Calculated properties

Within PBEsol+DMFT, In incorporated on the Pt sublattice in L10 CoPt (space group P4/mmm, No. 123) (12.5% In substitution) is found to have a maximum PM-phase persistent d-shell moment of 1.389 μ_B and a largest instantaneous d-shell magnetic moment of 1.823 μ_B.

A neutral Al vacancy in Al₂C₃N₃Zr₈ (space group P3̄m1, No. 164) (pure-element reservoirs, 48-atom supercell) was studied in r²SCAN+rVV10+SOC (remark: doubtful: it includes the strain energy of another functional's geometry), where its E_form equals 3.07 eV.

Co₅Cr₂Ni (space group I4/mmm, No. 139) was studied in PET-OMat-S (machine-learned potential), where its V/N equals 10.8 Å³/atom.

Within rev-vdW-DF2, a neutral F interstitial in ordered NbAs₀.₅P₀.₅ (space group Pc, No. 7) (pure-element reservoirs, 32-atom supercell) (remark: doubtful: it includes the strain energy of another functional's geometry) is found to have an E_form of -0.90 eV.